1. La2Ru2Si (space group C2/c): DFT (r2SCAN) formation energy -0.54 eV per atom
2. monoclinic CsGeH (space group P2$_{1}$/m, monoclinic): r2SCAN+rVV10 electrons per atom (filled shells, Cs 5p) 5.9, band centre from the valence band top (filled shells, Cs 5p) -10.00 eV, electrons per atom (filled shells, Ge 4s) 1.5, band centre from the valence band top (filled shells, Ge 4s) -7.81 eV, electrons per atom (filled shells, Ge 4p) 3.0, band centre from the valence band top (filled shells, Ge 4p) -2.39 eV
3. orthorhombic Ru$_{2}$La$_{7}$Ge$_{2}$ (space group Imm2, orthorhombic): DFT (r2SCAN) states at the Fermi level per eV per atom of its element (La 5d) 0.93, states at the Fermi level per eV per atom of its element (La 4f) 0.099, states at the Fermi level per eV per atom of its element (Ru 4d) 0.31, states at the Fermi level per eV per atom of its element (Ge 4s) 0.010, states at the Fermi level per eV per atom of its element (Ge 4p) 0.22
4. cubic K$_{2}$Mn$_{2}$S$_{3}$O$_{12}$ (space group P2$_{1}$3, cubic): hybrid DFT (HSE06) sizes of the largest moments within atomic spheres (Mn) 4.32 μB
5. orthorhombic PtNiO$_{4}$ (space group Cmmm, orthorhombic): r2SCAN+U states at Fermi level with spin-orbit coupling 0.14 per eV per atom
6. monoclinic SnTi$_{2}$S$_{4}$ (space group C2/m, monoclinic): DFT (r2SCAN) mean Bader basin volume (Ti) 9.1 Å³, mean Bader basin volume (Sn) 25.5 Å³, mean Bader basin volume (S) 25.6 Å³
7. tetragonal Pt$_{6}$RhTi (space group P4/mmm, tetragonal): DFT (r2SCAN) field gradient Vzz (Ti) -0.81 ×10²¹ V/m², field gradient's asymmetry (Ti) 0.00, quadrupole coupling size (Ti) 4.82 MHz, highest NQR line (Ti) 1.03 MHz, field gradient Vzz (Rh) -1.29 ×10²¹ V/m², field gradient's asymmetry (Rh) 0.00
8. monoclinic OsInCa$_{2}$O$_{6}$ (space group P2$_{1}$/c, monoclinic): DFT (r2SCAN) net magnetic moment 0.00 μB per atom
9. rhombohedral PuBiLi$_{2}$O$_{6}$ (space group R-3, rhombohedral): DFT (r2SCAN) sizes of spin moments (with spin-orbit coupling, Pu) 1.11 μB
10. cubic BiCoTh (space group F-43m, cubic): DFT (r2SCAN) calculated least direct gap with spin-orbit coupling 0.82 eV
11. orthorhombic FeZrSc$_{2}$ (space group Cmcm, orthorhombic): DFT (r2SCAN) plasma frequency 2.07 eV, rms Fermi velocity 2.19 ×10⁵ m/s, resistivity times mean free path 28.3 ×10⁻¹⁶ Ω m², lowest plasma frequency 1.46 eV, highest plasma frequency 2.79 eV, resistivity times mean free path along best axis 16.3 ×10⁻¹⁶ Ω m²
12. Ni6ZnB2 (space group Immm): DFT (r2SCAN) mean Bader charge (Ni) 0.03 e, mean Bader charge (Zn) 0.26 e, mean Bader charge (B) -0.23 e
13. ScMg2Pd9 (space group P4/mmm): DFT (r2SCAN) field gradient Vzz (Sc) -0.28 ×10²¹ V/m², field gradient's asymmetry (Sc) 0.00, quadrupole coupling size (Sc) 1.50 MHz, highest NQR line (Sc) 0.322 MHz, field gradient Vzz (Mg) 0.01 ×10²¹ V/m²
14. Fe3PdPt12 (space group P4/mmm): DFT (r2SCAN) states at the Fermi level 0.69 per eV per atom
15. C7H7ClO2S (space group P21/c): r2SCAN+rVV10 shifted to the HSE06 gap refractive index at long wavelengths 1.75, electronic permittivity 3.08, refractive index at 589 nm 1.79, birefringence at long wavelengths 0.238, birefringence at 589 nm 0.266, Abbe number 29
16. rhombohedral GaRh$_{3}$Y$_{2}$ (space group R-3m, rhombohedral): DFT (r2SCAN) reflectance (450 nm) 61 %, reflectance (550 nm) 58 %, reflectance (633 nm) 58 %, reflectance (650 nm) 59 %